Simulation summary

- rhombohedral Nd₃Pt₂ (space group R3̄, no. 148): r2SCAN unscreened plasma energy of free electrons 2.07 eV, least unscreened plasma energy over polarisations 2.01 eV, lowest plasmon 11.61 eV, plasmonic quality −ε1/ε2 at 633 nm 0.35, sunlight absorbed by an opaque piece 41 %, daylight through a 10 nm film 31 %
- Hf4AlC2P (space group P-6m2): r2SCAN absorption of a small sphere in water (400 to 700 nm) 14 μm²/μm³, absorption of a small sphere in water (700 to 1350 nm) 6.0 μm²/μm³
- MgHfRh2 (space group P4/mmm): r2SCAN interband ε2 (0.5 eV) 53, interband ε2 (0.75 eV) 61, interband ε2 (1 eV) 46, interband ε2 (1.25 eV) 34, interband ε2 (1.5 eV) 29, interband ε2 (2 eV) 15
- tetragonal LiGdSe₂ (space group I4₁/amd, no. 141): r2SCAN electron mass (in the ab plane) 0.83 m_e, electron mass (along c) 0.63 m_e
- cubic Cu₆NiGeS₈ (space group F4̄3m, no. 216): r2SCAN energy of formation -0.38 eV per atom
- hexagonal Ag₆AuIn (space group P6̄m2, no. 187): r2SCAN states at the Fermi level 0.23 per eV per atom
- Ba2RhPt (space group Amm2): r2SCAN energy of formation -0.51 eV per atom
- tetragonal CuIn₂Se₄ (space group I4̄, no. 82): r2SCAN+rVV10 nearest neighbours (Cu–Se) 2.39 Å, nearest neighbours (In–Se) 2.60 Å
- LaThTaN4 (space group I4mm): r2SCAN mean electron mass 0.23 electron masses
- rhombohedral Sr₂Fe₃Sb(PO₄)₆ (space group R3, no. 146): r2SCAN+U bulk over shear modulus 1.21, longitudinal sound speed 5.68 km/s, transverse sound speed 3.57 km/s, mean sound speed 3.93 km/s, Debye temperature 501 K, minimum lattice thermal conductivity 1.3 W/(m K)
- tetragonal LaNiAgGa₂ (space group P4/nmm, no. 129): r2SCAN resistivity times mean free path along worst axis 31.7 ×10⁻¹⁶ Ω m²
- tetragonal La₂Co₃RuP₄ (space group P4̄m2, no. 115): r2SCAN volume 15.3 Å³ per atom